Computed values

[RPA@r²SCAN] HfSn2GeO8 in Cmm2: heat of formation = -2.32 eV atom⁻¹